Calculated properties

We ran DFT-PBEsol on the band of the C-H stretch of CH bonded to two C and Ru (5 modes per cell) at the reacting site before the step O-Ru(C5H5)* + HCOOH → O-Ru(O2CH)* + CpH (earlier: RuCp2 binds at O-H and loses Cp as CpH) on alpha-cristobalite SiO₂ (101) surface carrying 4.9 × 10¹⁴ single silanols/cm² (1.6 nm² cell) and found that its mean length of the bonds involved in the stretch is 1.092 angstrom.